First-principles data

HSE06 gives a Se atom occupying a Br lattice site (2-fold site) in rhombohedral cesium tribromide (R-3m, rhombohedral) (1 in 24) (remark: doubtful) a calculated widest gap near the Fermi level of 1.268 eV and a calculated gap between filled and empty levels of 1.268 eV.
HSE06+D3(BJ) gives monoclinic CuSO3 (C2/m, monoclinic) (remark: doubtful) a calculated widest gap near the Fermi level of 2.590 eV.
r²SCAN0 gives an As atom occupying a Bi lattice site (site 3 of 4) in triclinic MgBi4O8 (P1, triclinic) (1 in 8) (remark: doubtful) a calculated widest gap near the Fermi level of 3.233 eV.
HSE06 gives a neutral I vacancy (next to 1 In and 5 Tl) in Tl3In2I5 (C2/m) (30-atom cell) a calculated widest gap near the Fermi level of 2.066 eV and a calculated gap between filled and empty levels of 0.000 eV.
HSE06 gives S substituting for O in Ni3Sb4O6F6 (I-43m) (1 in 12) (remark: not the ground state) a calculated widest gap near the Fermi level of 3.422 eV, a calculated gap between filled and empty levels of 3.422 eV, a net spin moment of the cell of 12 μB and a largest spin moment on one atom of 1.805 μB.
DD-r²SCANH gives an Al atom occupying an In lattice site (site 1 of 3) in rhombohedral ordered Sc0.625In0.375N (R3m, rhombohedral) (1 in 9) a calculated widest gap near the Fermi level of 1.897 eV and a calculated gap between filled and empty levels of 1.897 eV.
HSE06 gives a neutral Ge interstitial in MgAl2GeN4 (Pm) (32-atom cell) a calculated widest gap near the Fermi level of 2.158 eV and a calculated gap between filled and empty levels of 2.158 eV.
HSE06 predicts that S substituting for Te (next to 4 Cd) in Cd3HgTe4 (Amm2) (1 in 16) has a calculated widest gap near the Fermi level of 1.010 eV and a calculated gap between filled and empty levels of 1.010 eV. Experimentally, Cd0.75Hg0.25Te (alloy, F-43m) has an optical gap of 1.15 eV (film, electrodeposited as x = 0.72, annealed at 300 C with Hg loss, optical absorption).